Computed values

Formula  Symmetry  Case  Theory  Surface energy [J/m2]
KNiSn$_3$  I4mm  (103) slab, spin polarisation off  r²SCAN+rVV10  0.71